Computed values

r²SCAN gives ordered Mg0.25Zn0.75S (R-3, #148) a modulus of elasticity in shear of 35 GPa and an E-modulus of 91 GPa.
r2SCAN+rVV10 gives the (001) surface of ordered TlSbTe0.25S1.75 (P1, #1) a specific surface energy of 0.34 J/m^2.
r²SCAN gives BaVC (P4/nmm, #129) (remark: the magnetic order is undecided) a net spin moment of 0.00 μB per atom.
r²SCAN predicts that BaSc2Sn3 (P6/mmm, #191) has an average volume per atom of 28.7 Å^3/atom.